crystal	system	method	remark	result
In-Zn-O in the amorphous phase (In:Zn at. ratio 1:5)	O atom (bonded to 1 In and 3 Zn; 3.81 Å from the defect) at interstitial H (charge -1; as H on metal; nearest metals Zn at 1.6 Å, Zn at 1.6 Å, Zn at 2.6 Å, Zn at 2.7 Å and Zn at 2.9 Å)	HSE06 on r2SCAN geometries	such values missed their lab check; a learned potential made the glass; the structure isn't a minimum in HSE06; usually not the lowest form at this charge; includes a lasting rearrangement of the glass	oxygen-17 quadrupolar coupling C_Q -1.72 MHz
In-Ga-O in the amorphous phase (In:Ga at. ratio 1:5)	O atom (bonded to 3 Ga; 2.07 Å from the defect) at interstitial H (charge +1; as a hydroxyl; nearest metals Ga at 2.3 Å, Ga at 2.5 Å, Ga at 2.5 Å, Ga at 2.7 Å and Ga at 3.2 Å)	r2SCAN meta-GGA	such values missed their lab check; a learned potential made the glass; the sign means little, as η is near 1	oxygen-17 quadrupolar coupling C_Q -4.05 MHz; quadrupole asymmetry parameter η 0.99
In-Ga-O in the amorphous phase (In:Ga at. ratio 1:1)	O atom (bonded to 3 In and 1 Ga; 3.20 Å from the defect) at an O vacancy holding two H (charge +2; as one H on metal and a hydroxyl; the missing O was bonded to 2 In and 1 Ga; nearest metals Ga at 1.8 Å, In at 2.3 Å, In at 2.9 Å, In at 3.7 Å and Ga at 3.7 Å)	LAK on r2SCAN geometries	such values missed their lab check; a learned potential made the glass; the sign means little, as η is near 1	oxygen-17 quadrupolar coupling C_Q -1.38 MHz
In-Ga-Zn oxide (amorphous, 4:1:1 metal atomic ratio)	O atom (bonded to 3 In and 1 Ga at 1.93 to 2.28 Å), pristine, quenched model 6	r2SCAN with semicore states	such values missed their lab check; a learned potential made the glass; the sign means little, as η is near 1	oxygen-17 quadrupolar coupling C_Q 2.22 MHz